Calculated properties

Mg5In5Sn2 (#12); r²SCAN; density of electronic states at ε_F 0.37 per eV per atom
Zr4MoNi (#216); r²SCAN; density of electronic states at ε_F 0.80 per eV per atom
Pt5Ge (#12); r²SCAN; density of electronic states at ε_F 0.70 per eV per atom
Cu6MnWSe8 (P-4m2); r²SCAN; density of electronic states at ε_F 0.23 per eV per atom
Er6Cu16Al7 (Fm-3m); r²SCAN; density of electronic states at ε_F 0.45 per eV per atom
HfPdGa2 (#63); r²SCAN; density of electronic states at ε_F 0.42 per eV per atom
Co3Ni2Rh2 (#12); r²SCAN; density of electronic states at ε_F 0.83 per eV per atom
Hf3TiIr12 (P4/mmm); r²SCAN; density of electronic states at ε_F 0.67 per eV per atom
Zr3AuAl3 (Cmcm); r²SCAN; density of electronic states at ε_F 0.54 per eV per atom
La2Ir4CuAs3 (#115); r²SCAN; density of electronic states at ε_F 0.32 per eV per atom
Sc2NiAl4Si2 (#139); r²SCAN; density of electronic states at ε_F 0.32 per eV per atom
HfNbMn2 (#139); r²SCAN; density of electronic states at ε_F 0.50 per eV per atom
Sn3Bi (#225); r²SCAN+rVV10; density of electronic states at ε_F 0.53 per eV per atom
La6AuZn2 (#69); r²SCAN; density of electronic states at ε_F 0.83 per eV per atom
Pd5Pt6Bi (Immm); r²SCAN; density of electronic states at ε_F 1.35 per eV per atom
MgAg6 (#166); r²SCAN; density of electronic states at ε_F 0.29 per eV per atom
Zr6SiBi2 (P-62m); r²SCAN; density of electronic states at ε_F 0.35 per eV per atom
Ca2Ni7AlP3 (#119); r²SCAN; density of electronic states at ε_F 0.48 per eV per atom
Y2RhIr3Ge4 (#115); r²SCAN; density of electronic states at ε_F 0.47 per eV per atom
ScMgRhIn3 (#51); r²SCAN; density of electronic states at ε_F 0.28 per eV per atom
ordered SrSn1.5Ge0.5 (#25); r²SCAN; density of electronic states at ε_F 0.33 per eV per atom
Y2MnAg (#123); r²SCAN; density of electronic states at ε_F 0.79 per eV per atom
Ba8Pd5Ag (#82); r²SCAN; density of electronic states at ε_F 0.66 per eV per atom
Sc5Co2As (#140); r²SCAN; density of electronic states at ε_F 0.82 per eV per atom